Simulation summary

Q: What does PBEsol on HSE06 geometries give for interstitial H (charge +1; 4.6 Å into the amorphous HfO2 from the interface; nearest its centre are H at 0.0 Å, O at 1.0 Å and O at 2.1 Å) in a stack of amorphous HfO2 on amorphous SiO2 (remark: atoms' shifts narrowly missed their lab check; one small model of the interface)?
A: The defect-induced Hf 4f core-level binding energy shift (initial-state approximation, single atom at 2.8 Å from the defect centre, lower-valued of 2 groups there) is 0.25 eV, the defect-induced Hf 4f BE shift without final-state effects (one atom 2.8 Å from the defect center, higher signed value of the 2 site types there) is 0.41 eV, the initial-state contribution to the defect-induced O 1s binding-energy shift of an atom 3.0 Å from the defect's center is 0.17 eV, the initial-state contribution to the defect-induced Hf 4f binding-energy shift of an atom 3.0 Å from the defect's center is 0.19 eV, the initial-state contribution to the defect-induced Hf 4f binding-energy shift of an atom 3.1 Å from the defect's center is 0.16 eV and the initial-state contribution to the defect-induced O 1s binding-energy shift of an atom 3.1 Å from the defect's center is 0.14 eV.